crystal, space group, functional, remark, formation energy [eV/atom]
CoNi3TaGe, "P3m1, No. 156", MACE-MPA-0 (machine-learned potential), -, -0.24
Cu3GaS6, Cmmm, r2SCAN, doubtful: it relaxed to a cell whose proportions differ from the given one's by over 8%, -0.11
BiSb3As4S4, "Cm, No. 8", rev-vdW-DF2, -, -0.16
ZrB2C, "R-3m, No. 166", r2SCAN, -, -0.48